SG4 predicts that Cs3TcO4 (I-42m) has an electron band mass of 1.10 m_0.
HSE predicts that the (101) CaCu8As4 surface (I4/m) (3.6 Å slab) (remark: doubtful: it includes the strain energy of another functional's geometry) has a surface energy of 0.86 J m-2.
DFT-LDA predicts that the (010) InGaAl3Sb5 surface (Imm2) (8.8 Å slab) (remark: doubtful: it includes the strain energy of another functional's geometry) has a surface energy of 0.65 J m-2.
HSE06+D3(BJ) predicts that the As_S defect in 1T-NbS2 (on 1 of 18 sublattice sites) (remark: doubtful: the cells may differ in a second way, such as a distortion that only some of them made, so their differences needn't come from the stated change) has an energy of substitution of 1.52 eV.